Simulation summary

We ran HISS on the CoCu(10-11) surface [R-3m] (6.4 Å film) (remark: doubtful: the run may have ended in a false, metastable or unconverged electronic or spin state) and found that its electronic density of states near the Fermi level (within about 0.2 eV) is 0.253 states/eV per atom, its spin polarization near the Fermi level is -3.47 % and its maximum local spin moment is 2.191 μ_B. When ZrOs3B2 [P6/mmm] is calculated with MS-B86bl, the volume is 12.8 Å^3/atom. We ran GGA-PBEsol on the MgS2(11-20) surface [R-3m] (9.8 Å film) and found that its CBM depth below vacuum is 3.89 eV. When LiBaGaP2 [C2/m] is calculated with HSE12, the calculated bandgap energy is 1.41 eV.